First-principles data

With HSE06-D3(BJ), we obtain for the band of the Hf-O stretch of OH bonded to Hf and O (mixed with the skeletal bend at O bonded to Hf and O; one mode per cell) at the reacting site after the step O-HfCl3* + H2O2 → O-HfCl2(OOH)* + HCl (earlier: HfCl4 binds at O-H and loses Cl as HCl) on OH-terminated α-cristobalite SiO2(101) with 4.9 single Si-OH groups per nm² (in-plane cell area of 1.6 nm²) (remark: the product may have lower forms) an average length of the stretching bonds of 2.247 Å.
With r2SCAN+rVV10, we obtain for a neutral Te atom on Si's site in hydrogen-terminated Si(111) surface (A = 1.15 nm² per surface cell) a mean bond distance from Te in the top atomic layer to neighbouring host atoms of 2.64 Å, a mean Te-host bond length, fourth atomic layer of 2.67 Å, a mean length of the Te atom's bonds to the host (in the eighth atomic layer) of 2.65 Å and a d̄(Te–host), top layer, without the site's H of 2.60 Å.
Calculations on an In atom (bonded to 6 O; 3.98 Å from the defect) at an O vacancy with two H 4.0 and 5.8 Å away (charge +2; as one H on metal and a hydroxyl; the missing O was bonded to 3 Ga; the metals nearest to the vacant site are Ga at 2.1 Å, Ga at 2.2 Å, Ga at 2.6 Å, Ga at 2.8 Å and Ga at 3.0 Å) in amorphous indium gallium oxide with an atomic In:Ga ratio of 1:5 with r2SCAN (remark: not checked against measurements; a learned potential made the glass; includes a lasting rearrangement of the glass; without the cell's charged background, about 0.2 eV higher per unit of positive charge; with the core hole its sign may differ) yield an In 1s binding energy shift without final-state effects, relative to the In average in the defect-free film of -0.17 eV and an In 1s binding energy shift in the initial-state approximation, relative to the same atom without the defect of 0.22 eV.
With HSE06, we obtain for a barium atom occupying a hafnium lattice site complexed with a titanium atom occupying a hafnium lattice site in monoclinic HfO2 (charge -1, spin 1/2, about C1 symmetry, nucleus: O with 3 Hf at 2.05 to 2.11 Å, 2.59 Å from the atom with the most spin) (remark: this charge is never the stable one) a smallest-magnitude principal value of the ¹⁷O hyperfine tensor of -3.52 MHz, a principal component of A(¹⁷O) with the second-largest magnitude of -3.69 MHz, a ¹⁷O principal hyperfine coupling constant (largest in magnitude) of -18.4 MHz and a core-polarisation term of the isotropic ¹⁷O HFCC of 3.88 MHz.
Calculations on CH3CH2I on Ru(0001) precovered with C5HF6O2 (hfac) at 1.3 per nm² (1.59 nm² cell, hfac: hexafluoroacetylacetonate) with rev-vdW-DF2 (remark: this method missed its lab check on clean surfaces) yield an E_ads (negative if bound) of -1.73 eV.
With HSE06, we obtain for a rhenium atom occupying a gallium lattice site in cubic GaP (spin state with total moment 0 μB for defect charge 0 and 1 μB for defect charge -1) (remark: such values missed their lab check) a reorganisation energy λ for q = 0, starting at the q = -1 equilibrium geometry of 0.18 eV, a Huang–Rhys factor in charge state 0, starting from the geometry of charge state -1 of 9.5, an effective vibrational energy ħΩ of the charge 0 state along the 0/-1 configuration coordinate of 17 meV, a reorganisation energy λ for q = -1, starting at the q = 0 equilibrium geometry of 0.16 eV, a Huang–Rhys factor in charge state -1, starting from the geometry of charge state 0 of 9.0 and an effective vibrational energy ħΩ of the charge -1 state along the 0/-1 configuration coordinate of 16 meV.
Calculations on Re on Al's site in wurtzite AlN in P63mc (net spin 1 μB at charge +1 and 0 μB at charge 0) with HISS (remark: the carrier changes its orbital on the way; such barriers missed their lab check, and real ones can be far lower) yield a classical electron capture barrier at charge +1 from the configuration coordinate diagram of 1.86 eV and a non-radiative electron-capture barrier by Marcus theory, starting from charge state +1 of 1.53 eV.
Calculations on oxygen in an interstitial position in MoSi2 in I4/mmm, #139 (ground-state configuration, O adjacent to 2 Si and 2 Mo, for H2O reacting to give dissolved O and free H2) with r2SCAN+rVV10 on rescaled r2SCAN geometries (remark: not checked against measurements) yield an E_sol (no ZPE) of 3.57 eV and an E_sol incl. r2SCAN ZPE of 3.36 eV.
Calculations on the gas-phase dissociative electron attachment e⁻ + NbF5(SMe2) → NbF5⁻ + Me2S with PBE0-D3(BJ)//ωB97X-D3(BJ) (remark: not checked against measurements) yield a thermochemical onset at 0 K of -0.93 eV.
With r2SCAN, we obtain for a Ga atom (bonded to 4 O; 3.77 Å from the defect) at an O vacancy holding two H (charge +2; as one H on metal and a hydroxyl; the missing O was bonded to 2 In and 1 Ga; nearest metals Ga at 1.8 Å, In at 2.3 Å, In at 2.9 Å, In at 3.7 Å and Ga at 3.7 Å) in amorphous indium gallium oxide with an atomic In:Ga ratio of 1:1 (remark: not checked against measurements; a learned potential made the glass; without the cell's charged background, about 0.2 eV higher per unit of positive charge; with the core hole its sign may differ) a Ga 1s binding energy shift without final-state effects, relative to the Ga average in the defect-free film of 0.09 eV and a Ga 1s binding energy shift in the initial-state approximation, relative to the same atom without the defect of -0.09 eV.
Calculations on an O atom (bonded to 1 In, 1 Ga and 1 Zn; 2.82 Å from the defect) at an O vacancy with one H 3.4 Å away (charge -1; as H on metal; the missing O was bonded to 2 In, 1 Ga and 1 Zn; the metals nearest to the vacant site are In at 1.9 Å, In at 1.9 Å, In at 2.5 Å, Zn at 2.5 Å and Ga at 3.3 Å) in amorphous indium gallium zinc oxide with an atomic ratio of In:Ga:Zn = 3:1:1 with HSE06 on r2SCAN geometries (remark: such values missed their lab check; a learned potential made the glass; metals trap two of the electrons, and in HSE06 such forms are almost never as stable as charge +1) yield a ¹⁷O quadrupole coupling C_Q (eQV_zz/h) of 4.25 MHz.
Calculations on Mg_Si at the 60° perfect dislocation in Si in Fd-3m, #227 (Burgers vector 1/2⟨110⟩, line along ⟨110⟩, glide plane (111), core structure: glide set, with a 5/7 ring and its core atoms paired along the line, one defect per 15.4 Å of line) with dielectric-dependent r2SCAN hybrid on r2SCAN geometries (remark: the same calculation in r2SCAN missed its lab check) yield an Eb to the dislocation (Eb > 0 attractive), EF at midgap, q_core = 0, q_bulk = -1 of 1.74 eV.
Calculations on an O atom (bonded to 3 Ga; 3.16 Å from the defect) at an O vacancy (charge 0; the missing O was bonded to 1 Ga and 2 Zn; nearest metals Ga at 1.5 Å, Zn at 1.6 Å, Zn at 1.7 Å, Zn at 3.5 Å and Zn at 3.6 Å) in amorphous Ga-Zn oxide (Ga:Zn = 1:1) with HSE06 on r2SCAN geometries (remark: such values missed their lab check; a learned potential made the glass) yield a ¹⁷O quadrupole coupling C_Q (eQV_zz/h) of 6.05 MHz.
With r2SCAN molecular dynamics, we obtain for a recoiling B atom in BN (hexagonal BN structure, bonded to 3 N, 192-atom cell at 0 K, at r2SCAN+rVV10's lattice, kicked along [-0.54 -0.46 1 0.4], 43° from pointing at a bonded neighbour, on a line that passes 0.8 Å from the B atom 5.0 Å ahead) (remark: not checked against measurements; from the kinematics of one head-on collision with a free atom) a minimum incident H ion energy to transfer the threshold displacement energy (any surviving defect) of 99.7 eV, a minimum incident He ion energy to transfer the threshold displacement energy (any surviving defect) of 39.4 eV, a minimum incident B ion energy to transfer the threshold displacement energy (any surviving defect) of 31.1 eV, a minimum incident F ion energy to transfer the threshold displacement energy (any surviving defect) of 33.6 eV, a minimum incident Ar ion energy to transfer the threshold displacement energy (any surviving defect) of 46.4 eV and a minimum incident As ion energy to transfer the threshold displacement energy (any surviving defect) of 70.6 eV.
Calculations on a surface O atom (bonded to H and 3 Cu; donating an H bond to O; 0.2 Å below the adsorbate-free surface's top heavy atom) beside reacted CF3COOH (split into C2F3O2 (on Cu) and H (on O)) on bare Cu2O(111) (coverage 0.81 per nm²) with PBEsol ΔSCF on r2SCAN+rVV10 geometries (remark: its lab check passed, but had no case like this; another termination may be more stable; the surface is metastable, as it has a lower form; includes a rearrangement of the slab; other products may be lower) yield an O 1s core ionization energy (relative to the vacuum level of the surface with no adsorbate, calibrated using one experimental peak) of 537.22 eV and an EB(O 1s) − EB(substrate O 1s) of 1.21 eV.
With r2SCAN+rVV10 on rescaled rev-vdW-DF2 geometries, we obtain for subsurface interstitial N under the Si/Ti-terminated C54-TiSi2(131) surface (cell axes ordered a < b < c, 1.4 N/nm², most stable subsurface site (2.15–4.3 Å)) (remark: the same calculation in rev-vdW-DF2 missed its lab check on pure metals) a formation energy of absorbed N from gas-phase NH3 with 3/2 H2(g) as by-product (negative means exothermic) of 1.32 eV and a ΔE vs. N(ads) of 2.06 eV.
With PBEsol on HSE06 geometries, we obtain for a calcium atom occupying an aluminum lattice site complexed with hydrogen in an interstitial position in alpha-Al2O3 (charge +2, spin 1, about C1 symmetry, nucleus: Al with 6 O at 1.80 to 2.12 Å, 5.85 Å from the atom with the most spin) a Voronoi atomic spin population ρ of -0.002 electrons.
With HSE06, we obtain for silicon in an interstitial position in rhombohedral LaAlO3 in R-3c, #167 (remark: r2SCAN misplaces the host's 4f levels; a lower state may be missing; the host's gap may be too narrow; this method missed its lab check) a (4+/2+) level relative to the valence band maximum of 3.44 eV and a (4+/2+) level's depth below the conduction band minimum of 2.04 eV.
Calculations on the reaction (CH3)3CNH2* → CH3C(CH2)(CH3)NH2* + H* on Rh(111) precovered with 2.5 Me-amd per nm² (1.57 nm² cell, Me-amd: N,N'-dimethylacetamidinate) with RPBE//rev-vdW-DF2 (remark: the clean surface's cell may differ in width) yield a change in apparent activation energy relative to the clean surface, both measured from the gas phase of 1.42 eV.
With RPBE//rev-vdW-DF2, we obtain for the reaction SiH2I2* → SiHI2* + H* on Si-terminated NbSi2(10-12) precovered with 7.8 CH3 per nm² (1.53 nm² cell) (remark: the surface itself rearranges; the layer rearranges into a higher form than its reference, and a lower one may exist; an adsorbate has partly split; may include a further rebuilding of the surface) a reverse activation barrier from the separately adsorbed products of 1.54 eV.
With ωB97M-V/C-PCM//B3LYP-D4, we obtain for HF2⁻-mediated Si–O bond scission in the SiO2 model cluster Si(OH)2F-OSiH3 in water (extra explicit waters: 4, etchant: 1 M, mechanism: associative) (remark: this method missed its lab check) a Gibbs free energy of activation ΔG‡ at 25 °C for the greatest climb from the reactants or any previously reached minimum of 32.3 kJ/mol and a log10 k (Eyring, per bond, k in s⁻¹, 25 °C, 1 M etchant) of 7.1.
Calculations on an α-In2Se3-type Al2Se2Te monolayer ordered Se-Al-Te-Al-Se upward (uniform polarization reversal at fixed lattice, at the transition state) with r2SCAN+rVV10 (remark: not checked against measurements) yield an Al–Se distance, CN(Al) = 5 of 2.47 Å, a shortest Al–Te bond length for 5-coordinate Al of 2.56 Å, a largest Al-Te separation within the 5-atom coordination shell of Al of 3.71 Å, a shortest Al–Se bond length for 6-coordinate Al of 2.45 Å, a largest Al-Se separation within the 6-atom coordination shell of Al of 2.53 Å and a shortest Al–Te bond length for 6-coordinate Al of 2.79 Å.
With r2SCAN, we obtain for the bcc Mo Σ13 (510)[001] symmetric tilt grain boundary containing Rh (Γ = 1/0.76 atoms/nm²) (remark: not checked against measurements) a surface segregation energy from a substitutional site in bulk Mo, solute at its most stable site on either fracture surface (negative if bound) of -1.83 eV.
Calculations on cation-codoped polar orthorhombic HfO2 containing Si (3.12% of cation sites) and Ti (3.12% of cation sites) (fully relaxed, single Hf30SiTiO64 SQS) with HSE06 on r2SCAN+rVV10 geometries (remark: not checked against measurements) yield a calculated band gap (counting any defect levels) of 4.65 eV.